First-principles data

compound & symmetry & system & functional & remark & surface energy [J/m^2] \\
\hline
tetragonal YbRu$_2$Si$_2$ (ytterbium ruthenium silicide) & I4/mmm, #139 & (1 0 0) face, 4.1 Å thick & r²SCAN & - & 2.2 \\
(1 1 0) tetragonal Ti-W-Cu compound Ti$_2$WCu surface & P4/mmm, #123 & 8.9 Å thick & EAM (force field) & - & 1.7 \\
orthorhombic Ag$_2$SnTe$_3$ (silver tin telluride) & Cmc2$_1$, #36 & (1 1 0) face, 13.5 Å thick & LDA & doubtful: it includes the strain energy of another functional's geometry & 0.3 \\
HfMoSi & P-62m & (10-10) surface, 18.2 Å film & r2SCAN+SOC & doubtful: it includes the strain energy of another functional's geometry & 2.5 \\
monoclinic Y$_2$LuScO$_6$ (yttrium lutetium scandium oxide) & P2$_1$/c, #14 & (0 1 0) face, 10.9 Å thick & MACE-MPA-0 (machine-learned potential) & - & 1.3 \\
tetragonal Be$_3$ZnO$_4$ (beryllium zinc oxide) & I-42m, #121 & (1 0 0) face, 4.0 Å thick & MACE-MPA-0 (machine-learned potential) & - & 2.6 \\
orthorhombic ScNb$_2$B$_4$ (scandium niobium boride) & Immm, #71 & (1 0 0) face, 7.8 Å thick & r²SCAN & - & 3.4 \\
Ag₂CuSnSe₄ & I-42m & (100) face, 14.2 Å thin film & GGA-PBEsol & - & 0.5 \\
(11-20) hexagonal InNb$_4$C$_2$P surface & P-6m2, #187 & 4.8 Å thick & GGA-PBEsol & - & 2.5 \\
(1 1 0) tetragonal Mg-Sc-Ir compound MgSc$_2$Ir surface & P4/mmm, #123 & 13.2 Å thick & HSE03 & doubtful: it includes the strain energy of another functional's geometry & 1.1 \\
trigonal Rb$_2$NaRhCl$_6$ (rubidium sodium rhodium chloride) & P-3m1, #164 & (10-10) face, 6.0 Å thick & LDA & doubtful: it includes the strain energy of another functional's geometry & 0.1 \\
(11-20) trigonal Sr-Ag-In compound Sr$_2$Ag$_6$In surface & P-3m1, #164 & 12.3 Å thick & TM & doubtful: it includes the strain energy of another functional's geometry & 1.0 \\